DFT results

## Li-Mg-In compound Li2Mg2In [R3m]
PBEsol results
cell volume per atom: 19.9 A^3/atom

## zinc-blende MnTe
HSE06 results
theoretical electronic band gap: 2.79 eV
experiment: MnTe (zincblende, F-43m): band gap 3.2 eV (film)

## AgBiS2 (silver bismuth sulfide) [R-3m]
r2SCAN results
ρ: 7.11 g/cm^3
ΔE vs. competing phases: 10 meV/atom
cohesive energy (E_coh): 3.08 eV/atom
experiment: AgBiS2 (matildite, P-3m1): density 6.99 g/cm³ (calculated from X-ray cell)

## HfPtSi [F-43m], temperature: 300
Boltzmann equation in PET-MAD, on a structure that the potential relaxed and DFT didn't results
κC/(κP + κC) at 300 K (phonon BTE, ML potential): 0.0 %
4ph share of the total scattering rate of heat-carrying phonons at 300 K (phonon BTE with an ML potential): 6 %
phonon MFP at 50% of cumulative κL at 300 K from the Boltzmann transport equation with an MLIP: 153.2 nm

## Ce2SbON [I-4m2], temperature: 300
Boltzmann equation in PET-OMat (on a structure that the potential relaxed and DFT didn't) results
average κL at 300 K (MLIP, BTE): 5.40 W/(m·K)
phonon thermal conductivity in the direction of highest conductivity at 300 K from Boltzmann transport calculations with an ML potential: 7.20 W/(m·K)
smallest eigenvalue of κ_lat (ML potential, phonon BTE, T = 300 K): 1.80 W/(m·K)
MLIP-based Boltzmann-transport lattice thermal conductivity anisotropy (highest/lowest direction) at 300 K: 4.01
average isotopically pure lattice thermal conductivity at 300 K (BTE, machine-learning potential): 5.40 W/(m·K)
mean relative phonon linewidth at 300 K (BTE, machine-learning potential): 1.7 %

## matlockite-type BaIF
HSE06 results
theoretical electronic band gap: 5.06 eV

## BaSnSb2Te5 [P3m1]
HSE06+D3 results
enthalpy of formation: -0.54 eV/atom

## Li-Mg-In compound LiMg2In2 [Cmmm]
r2SCAN results
ρ: 4.40 g/cm^3
ΔE vs. competing phases: 18 meV/atom
cohesive energy (E_coh): 2.17 eV/atom
Fermi-level density of states: 0.33 per eV per atom